Simulation summary

| Compound | Space group | System | Functional | Remark | Bulk modulus K [GPa] |
|---|---|---|---|---|---|
| Zr2VMnGe2 | P-4m2 | - | DFT-PBEsol | doubtful | 149 |
| BaTiRuO6 | P-31m | - | SevenNet-0 (machine-learned potential) | - | 69 |
| CaZr4N5 | I4/m | - | PET-OMat-S (machine-learned potential) | - | 207 |
| Mg3Cd2ZnO6 | P3m1 | - | MACE-MPA-0+D3(BJ) (machine-learned potential) | - | 109 |
| V2Co | I4/mcm | - | DFT-PBEsol | - | 225 |
| AgTaO3 | Pm-3m | on the lattice of KTaO3 | DFT (LDA) | - | 212 |
| Ti6CuP2 | P-62m | - | hybrid DFT (HSE06) | - | 162 |
| Cd3Zn3S2Te4 | P3m1 | - | Stillinger-Weber (force field) | - | 55 |